| Formula | Symmetry | Case | Functional | Remark | Result |
|---|---|---|---|---|---|
| WO₃ | Pm3̄m | point defect Cu_W, with 25% copper | PBEsol+DMFT | doubtful: the result may have an error that comes from the set-up or the analysis | largest lasting magnetic moment of any d shell in the paramagnetic regime 0.056 μB; maximum short-time (τ = 0) d-shell moment 0.835 μB |
| TaPdZn2 | P4/mmm | (110) surface, 10.1 Å film | MS-PBEl | - | electronic DOS in a window of about ±0.2 eV centered on the Fermi energy 0.578 states/eV per atom |
| Ag₂RhCl₆ | R3̄ | - | rVV10 | - | theoretical E_g 0.00 eV |
| Sr₃SSe₂ | P3̄m1 | point defect Sᵢ×, vs. pure elements, 24 atoms/cell | AM05 | doubtful: it includes the strain energy of another functional's geometry | formation energy 1.19 eV |
| CoPt3 | Pm-3m | Mn substituting for Co, 1 in 8 | DFT (r2SCAN) | - | substitutional energy -1.43 eV |
| InSbSe | Cm | - | evGW@r2SCAN | - | theoretical max. energy gap near E_F 1.869 eV; theoretical energy gap between occupied and unoccupied states 1.869 eV |
| Ca₆RhPt | P3̄1c | point defect V_Rh×, 32-site supercell | hybrid DFT (HSE06) | - | electronic DOS in a window of about ±0.4 eV centered on the Fermi energy 0.502 states/eV per atom |
| Si₇C₅Ge₂ | Imm2 | point defect Sb_Ge, 1/4 substitution | DFT (PBEsol) | - | electronic DOS in a window of about ±0.4 eV centered on the Fermi energy 0.113 states/eV per atom |
| Au4GaSnSb2 | I4/mmm | (100) surface, 5.6 Å film | DFT (LDA) | - | workfunction 4.72 eV |
| Zr₄S₇Se | Cm | - | DFT (LDA) | - | bulk elastic modulus 44 GPa |
| CaLaCuSe2Te | Cmcm | Zn substituting for Cu, 1 in 6 | DFT (PBEsol) | - | theoretical max. energy gap near E_F 0.850 eV; theoretical energy gap between occupied and unoccupied states 0.000 eV |
| Cu₂GeSSe₂ | Cm | - | DFT (r2SCAN) | - | unit-cell edge length a 6.682 Å; unit cell dimension b 11.57 Å; c-axis length 3.920 Å |
| Rh₄CuAl₃ | Pmmm | point defect Co_Rh (next to 8 Al and 6 Rh), 1/16 substitution | DFT (r2SCAN) | - | substitutional energy 1.45 eV |
| Ag₈CuSn₂ | C2/m | - | DFT (r2SCAN) | - | density 9.861 g cm⁻³; average nearest-neighbour interatomic distance 2.872 Å; unit-cell edge length a 14.84 Å; unit cell dimension b 4.162 Å; c-axis length 6.624 Å; cell angle beta (conventional cell) 106.6 degrees |
| Ca₃MgN | Pm3̄m | point defect Fe_Mg, 1/8 substitution | DFT (PBEsol) | - | substitutional energy 2.27 eV |
| Hf4MoGe3 | C2/c | Zn substituting for Ge (next to 2 Ge and 8 Hf), 1 in 12 | vdW-DF3-opt1 | - | electronic DOS in a window of about ±0.4 eV centered on the Fermi energy 0.611 states/eV per atom |
| Pb₆SSe₂Te₃ | P3m1 | - | SOGGA | - | theoretical max. energy gap near E_F 0.417 eV; theoretical energy gap between occupied and unoccupied states 0.417 eV |
| Na₄InBr₅ | - | slab cut parallel to the (100) plane, ~14 Å thick ({310} of the parent cubic lattice) | HISS | - | electron affinity 1.62 eV |
| TiIr₂ (1 0 0) surface | Cmmm | 7.7-Å-thick slab | r2SCAN+rVV10 | doubtful: it includes the strain energy of another functional's geometry | surface energy 3.51 J/m2 |
| Pt₃Pd₂Zn₄ (101̄1) surface | P3̄m1 | 10.1-Å-thick slab | vdW-DF3-opt2 | - | electronic DOS in a window of about ±0.2 eV centered on the Fermi energy 0.358 states/eV per atom |
| Zr₂Ti₂N₃ (0 0 1) surface | C2/m | 10.2-Å-thick slab | PET-OMAD-S (machine-learned potential) | - | surface energy 1.96 J/m2 |
| Nb2VCN2 | P3m1 | S substituting for C (6-fold site), 1 in 8 | DFT (r2SCAN) | - | substitutional energy 1.44 eV |
| MgHfBi | P4/nmm | (100) surface, 8.7 Å film | DFT (LDA) | - | electronic DOS in a window of about ±0.2 eV centered on the Fermi energy 0.394 states/eV per atom |
| Ag₂Sn | P6̄2m | - | DFT (r2SCAN) | - | unit-cell edge length a 8.142 Å; c-axis length 3.137 Å |